Simulation summary

DFT (PBE) run on ζ-Fe2N, (001) face, 7.1 Å film finished: workfunction = 3.7 eV
PBE+SOC run on rock salt YS in Fm-3m, (001) face, 11.1 Å film finished: workfunction = 2.4 eV
DFT (r2SCAN) run on RhAsI in P3m1, sheet, 2 layers (remark: doubtful) finished: workfunction = 4.8 eV
DFT (PBE) run on tetragonal Ti2NbN3 in I4/mmm, (001) face, 6.4 Å film finished: workfunction = 3.2 eV
WC run on trigonal YAl2Si2 in P-3m1, (11-20) face, 8.4 Å film finished: workfunction = 4.0 eV
DFT (PBEsol) run on AuIn2, (111) film, about 11 Å thick, with Sn for the outermost In finished: workfunction = 4.3 eV
DFT (PBE) run on tetragonal PtPdSi in I-4m2, (100) face, 10.2 Å film finished: workfunction = 5.0 eV
DFT (PBE) run on CoAg, thin (11-20)-oriented layer, about 8 Å thick finished: workfunction = 4.2 eV
DFT (PBE) run on orthorhombic AuCuSn8 in C222, (010) face, 6.1 Å film finished: workfunction = 3.7 eV
DFT (r2SCAN) run on TiW in Cmmm, (100) surface, 11.0 Å film finished: workfunction = 3.8 eV
PW91 run on omega-phase Ti, (11-20) face, 4.5 Å film finished: workfunction = 3.4 eV; vs observed: Ti (P63/mmc): work function = 4.3 eV (approximate value)
DFT (PBEsol) run on rhombohedral CoNiGe2Si2 in R3m, (11-20) face, 5.8 Å film finished: workfunction = 4.8 eV